First-principles data

formula, space group, case, theory, net spin moment [Bohr magnetons per atom]
(100) tetragonal Co2InU2 surface, P4/mbm, d_slab = 7.3 Å, GGA-PBEsol, 0.56